Calculated properties

vapor-phase conversion of Ti(CH3)Cl3 and SiCl3 into Ti(CH3)Cl2 and SiCl4 by an abstraction mechanism; ωB97X-D3(BJ); Δ‡S at 298 K and 1 bar (doublet PES, referenced to separated reactants) -181.6 J/(mol K); vibrational zero-point component of Δ‡H on the doublet PES referenced to the separated reactants 2.8 kJ/mol
a Ga vacancy near the interface of Si3N4 on the polar faces of Al0.25Ga0.75N, 3.2 Å into the Al0.25Ga0.75N from interface 1, the metal face, (0001), of Al0.25Ga0.75N against Si3N4; HSE (remark: one site in one model; a metastable level; a broken-symmetry spin state; this method missed its lab check); +1/0 trap level above the Al0.25Ga0.75N valence band edge 0.92 eV
CH3F(a) → CH3(a) + F(a) on HfN(100)-Hf/N; rev-vdW-DF2 (remark: this method missed its lab check; a structure isn't fully relaxed); reaction barrier measured from the adsorbed reactant 0.33 eV; energy of the activated complex relative to the reactant in the gas phase -0.14 eV
diffusion of the pair of substitutional Co and a vacancy on Cu sites along the (112)[1-10] symmetric tilt grain boundary in θ-CuAl2; r²SCAN (remark: not checked against measurements; a path might leave an antisite behind; a lower path may exist); migration barrier along [1-10] 2.88 eV; migration barrier along [11-1] 2.88 eV; lowest activation energy for migration along the boundary minus that in the bulk 0.67 eV; migration barrier in the easiest direction minus the bulk's, plus the segregation energy -0.51 eV
amorphous In-Ga-Zn oxide (In:Ga:Zn = 1:1:4), 15 O atoms (those within 4 Å of the defect) at an O vacancy holding one H (charge -1; as H on metal; the missing O was bonded to 1 In and 2 Zn; nearest metals Zn at 1.6 Å, Zn at 1.8 Å, In at 1.8 Å, Zn at 2.8 Å and In at 2.9 Å); r²SCAN (remark: not checked against measurements; a learned potential made the glass; metals trap two of the electrons, and in HSE06 such forms are almost never as stable as charge +1; without the cell's charged background, about 0.2 eV higher per unit of positive charge); mean initial-state O 1s core-level shift (CLS) in binding energy vs. the same atoms without the defect -0.16 eV
gaseous BH(NMe3), name: hydrido(trimethylamine)boron; G0W0@ωB97X-D3(BJ)//ωB97X-D3(BJ) (remark: a ground state's spin is unsure); EB of occupied level 7 (numbered from the HOMO, degenerate levels grouped) 17.2 eV; EB of occupied level 8 (numbered from the HOMO, degenerate levels grouped) 18.4 eV
amorphous indium gallium zinc oxide with an atomic ratio of In:Ga:Zn = 3:1:1, H atom (neighbours Ga at 1.54 Å (which has 3 O); nearest O at 2.37 and 2.38 Å) at an O vacancy with one H 3.4 Å away (charge -1; as H on metal; the missing O was bonded to 2 In, 1 Ga and 1 Zn; the metals nearest to the vacant site are In at 1.9 Å, In at 1.9 Å, In at 2.5 Å, Zn at 2.5 Å and Ga at 3.3 Å); HSE06 on r²SCAN geometries (remark: such values missed their lab check, which had only other elements; a learned potential made the glass; metals trap two of the electrons, and in HSE06 such forms are almost never as stable as charge +1); ²H quadrupole coupling constant C_Q 0.080 MHz; η (EFG) 0.10
hexagonal lanthanum(III) oxide (P-3m1, trigonal), complex formed by a F dopant on an O site and an O vacancy defect, charge -2, spin 3/2, on the O site with 6 La at a mean 2.73 Å and the O site with 4 La at a mean 2.39 Å, about Cs symmetry, nucleus: La with 6 O at 2.41 to 2.86 Å, 3.69 Å from the atom with the most spin; PBEsol on HSE06 geometries (remark: hardly checked against measurements for such a metal; the ground state is unsure; the orbital term is left out, and may be large; the isotropic part lacks core polarization); ¹³⁹La isotropic hyperfine coupling constant 0.44 MHz; lanthanum-139 axial hyperfine parameter b (with A∥ = a + 2b) 0.67 MHz
amorphous indium-zinc oxide (2:1 In:Zn), H atom (neighbours Zn at 1.74 Å (which has 4 O), In at 1.95 Å (3 O); nearest O at 2.47 and 2.54 Å) at an O vacancy with one H 3.3 Å away (charge -1; as H on metal; the missing O was bonded to 3 In and 1 Zn; the metals nearest to the vacant site are In at 1.8 Å, In at 1.9 Å, In at 2.0 Å, In at 3.4 Å and In at 3.5 Å); LAK on r²SCAN geometries (remark: such values missed their lab check, which had only other elements; a learned potential made the glass; metals trap two of the electrons, and in HSE06 such forms are almost never as stable as charge +1); ²H quadrupole coupling constant C_Q 0.038 MHz; η (EFG) 0.89
amorphous indium gallium zinc oxide with an atomic ratio of In:Ga:Zn = 1:4:1, Ga atom (neighbours O at 1.85, 1.88 and 1.90 Å; H at 2.07 Å; nearest metal Ga at 2.92 Å; 1.83 Å from the defect) with the most spin in its sphere at an O vacancy holding one H (charge 0; as H on metal; the missing O was bonded to 2 Ga and 1 Zn; nearest metals Ga at 1.8 Å, Ga at 1.9 Å, Zn at 2.1 Å, Zn at 3.5 Å and In at 3.7 Å); LAK on r²SCAN geometries (remark: a learned potential made the glass; it may ionize in a larger cell; this form is never the stable one in HSE06); s-orbital spin population in the atom's PAW sphere 0.146 electrons; α minus β p-electron population in the atom's PAW sphere 0.103 electrons; d spin density integrated over the atom's PAW sphere 0.000 electrons
monoclinic zirconium oxide (P21/c, monoclinic), Pd dopant on a Zr site, overall spin moment 1 μB when the defect charge is +1, 0 μB when it is 0; DD-r²SCAN (remark: the same atoms are lower as another defect; the host itself traps this carrier about as well); (0/+1) CTL above the VBM 1.06 eV; donor ionization energy (0/+1) 4.95 eV
(100) germanium substrate, originally bare with buckled dimers in a p(2×2) pattern, that has taken up 12.5 × 10¹⁴ F atoms cm⁻², recoil ejection of F from the surface, T = 0 K, cell area A = 1.28 nm², outward recoil ⊥ surface, outermost F bound to 1 surface Ge; RPBE on r²SCAN geometries (remark: the same calculation in r2SCAN missed its lab check on differences between elements' cohesive energies); frozen-geometry removal energy E_rem of neutral F 4.62 eV
amorphous indium-gallium oxide (2:1 In:Ga), In atom (with a share of the trapped electrons; neighbours O at 2.14, 2.15, 2.24, 2.37 and 2.50 Å; nearest metal In at 2.77 Å; 2.98 Å from the defect) at interstitial H (charge -1; as a hydroxyl; nearest metals Ga at 2.4 Å, In at 2.7 Å, In at 2.8 Å, Ga at 2.8 Å and In at 3.0 Å); r²SCAN ΔSCF (remark: not checked against measurements; a learned potential made the glass; it may ionize in a larger cell; metals trap two of the electrons, and in HSE06 such forms are almost never as stable as charge +1; without the cell's charged background, about 0.2 eV higher per unit of positive charge); In 3d chemical shift in binding energy, referenced to the average of all In sites in the defect-free film -0.51 eV
dititanium nitride (Ti2N) (P42/mnm, tetragonal), anti-rutile-type structure, in tension along [100], other stresses relaxed; r²SCAN; small-strain Young's modulus 144 GPa
clean (001)-oriented C54 TiSi2 surface, C atom (bonded to 3 H and Si; one of 3 alike) of intact adsorbed SiMe3(NMe2), θ = 0.64 nm⁻²; PBEsol ΔSCF on r²SCAN+rVV10 geometries (remark: not checked against measurements; the thin slab distorts; the surface is metastable, as it has a lower form; a bond of the surface opens; the hole is probably overscreened in this small cell; a charge-transfer final state, so the main line may lie higher); core-level C 1s binding-energy shift (relative to C bonded to 3 H and Si in gaseous SiMe3(NMe2), after adding the adsorbate-free surface's work function) -0.41 eV
3C-SiC (F-43m), Cr on Si's site, 3C polytype, charge 0, spin 1, about Td symmetry; PBEsol on HSE06 geometries; total spin population on the C atoms -0.10 electrons; total spin population on the Cr atoms 1.95 electrons; total spin population on the Si atoms 0.16 electrons
hydroxylated wurtzite ZnO(0001), with 5.6 bridging OH per nm², N atom (in C5H15N2Sn; bonded to 2 C and Sn) of the adsorbed product of the step O-H* + SnMe(NMe2)3 → O-SnMe(NMe2)2* + HNMe2, coverage 0.92 per nm²; r²SCAN on r²SCAN+rVV10 geometries (remark: the slab has an unscreened polarization field; the product may have lower forms); ground-state Bader charge of N -1.24 e; q_Bader(N) with the core hole (hole charge included) -1.18 e; adsorbate's uptake of Bader electrons in response to core ionisation (overstates the charge transfer) 0.19
α-cristobalite SiO2(101) surface with 4.9 single silanol groups per nm², band of the Si-O stretch of OH bonded to Si and Sn (one mode per cell) at the reacting site before the step Sn-O-H* + HfCl4 → Sn-O-HfCl3* + HCl (earlier: SnCl4 binds at O-H and loses Cl as HCl, then H2O replaces the grafted group's Cl with OH, releasing HCl (three times)), cell area 1.6 nm²; r²SCAN+rVV10 (remark: not checked against measurements); out-of-plane IR intensity per cell 42 km/mol
excess Li atom in non-crystalline Ru46W28N26, largest interstitial voids as initial sites, relaxed, arithmetic mean over sites; PBEsol on r²SCAN geometries (remark: the same calculation in r2SCAN missed its lab check; a learned potential made the glass; the glass settled further at some sites; single hops understate the barrier to diffusion); Em of the easiest single hop 1.23 eV; E_sol at the saddle point of the easiest hop, referenced to bulk Li 0.30 eV
zinc-blende CdTe (F-43m), N on Te's site, with the pure elements as reservoirs; r²SCAN+rVV10 with HSE06 band edges (remark: not checked against measurements); E_form (EF at midgap) 2.96 eV; equilibrium charge state for a mid-gap Fermi level -1 e
Pt(CH3)2(CO)2 (g) + 7 H2O2 (g) = Pt (s) + 2 CO2 (g) + 2 CO (g) + 10 H2O (g); ωB97M(2) with measured sublimation enthalpies (remark: the same calculation in ωB97M-V missed its lab check); ΔH_rxn(298 K) -23.10 eV
cobalt metal (Co) (P63/mmc, hexagonal), uniaxial tension along [0001] superimposed on a constant hydrostatic pressure of 8 GPa, other stress components relaxed, stress and strain relative to the hydrostatic state; GGA-PBEsol (remark: past the first instability in PBEsol); minimum eigenvalue of the acoustic tensor at 12.5% tensile strain 36.3 GPa; minimum eigenvalue of the acoustic tensor at 20% tensile strain -2.9 GPa
HfZrO4 (Pc), F on O's site next to Sr on Hf's site, polar orthorhombic phase, Hf and Zr in alternate (001) planes, charge 0, spin 1/2, on the O site with 2 Hf and 1 Zr at a mean 2.11 Å, about C1 symmetry, nucleus: Hf with 7 O at 2.09 to 2.19 Å, 2.12 Å from the atom with the most spin; r²SCAN on HSE06 geometries (remark: this charge is never the stable one; the defect's images may have set the spin's place); Voronoi spin population of the atom -0.007 electrons
niobium monoarsenide (NbAs) (I41md, tetragonal), unsupported 1.13-nm-thick nanosheet with (112) faces, made, asymmetric slab of 10 atomic layers, ordered Cl adlayer of 3.2 atoms/nm² on the Nb-terminated top surface, T = 300 K, transport along [1-10]; r²SCAN (remark: not checked against measurements; magnetic here, unlike the bulk, perhaps spuriously; functionals differ widely on its moments; very sensitive to the Fermi level); ballistic conductance per unit width G/W 0.790 G₀/nm; Sharvin conductance per unit area 0.0541 ×10¹⁵ S/m²; Sharvin conductance per unit area relative to the bulk value 0.962; electrical conductivity normalized to the bulk value for the same constant relaxation time 0.414; relative contribution of the majority spin channel to the total ballistic conductance 90 %; ballistic conductance ratio G/G_clean (same crystallographic direction) 1.11